First-principles data

formula, case, functional, remark, result
polar Pca2_1 Hf0.5Zr0.5O2(001) slab between the (110) faces of two tantalum electrodes shorted together, "8 cation planes thick, ordered alloy, bcc Ta strained to fit the film, abrupt single-domain model, polarization counted from cubic fluorite, at the interface that the polarization points away from", r2SCAN+rVV10, not checked against measurements, N_contacts/A for O(film)–Ta(electrode) 22.7 per nm²; minimum distance between O in the film and Ta in the electrode 2.10 Å; average contact length d_avg from oxygen in the film to tantalum in the electrode 2.22 Å; N_contacts/A for Hf(film)–Ta(electrode) 17.7 per nm²; minimum distance between Hf in the film and Ta in the electrode 2.93 Å; average contact length d_avg from hafnium in the film to tantalum in the electrode 3.65 Å
a shorted capacitor of wurtzite Zn0.67Mg0.33O (0001) between Ta-ended TaN(111) electrodes, "8 cation planes thick, ordered alloy with zigzag chains of the rarer cation, rock-salt TaN strained to fit the film, single domain, at the interface that the polarization points toward", r2SCAN+rVV10, not checked against measurements; an interface reacted, N_contacts/A for O(film)–Ta(electrode) 22.0 per nm²; minimum distance between O in the film and Ta in the electrode 2.15 Å; average contact length d_avg from oxygen in the film to tantalum in the electrode 2.18 Å; N_contacts/A for Zn(film)–Ta(electrode) 18.4 per nm²; minimum distance between Zn in the film and Ta in the electrode 2.79 Å; average contact length d_avg from zinc in the film to tantalum in the electrode 3.09 Å